Simulation summary

With DFT (r2SCAN), we obtain for an In vacancy with added 2 H near the interface of amorphous HfO2 on amorphous In2O3 (3.0 Å into the amorphous In2O3 from interface 1) (remark: one site in one model; one charge is only metastable; the glass itself may hold the carrier; includes a wider rearrangement of the stack; a broken-symmetry spin state; the same calculation in HSE06 missed its lab check) a transition level above valence band of amorphous In2O3 (+4/+3) of -0.20 eV.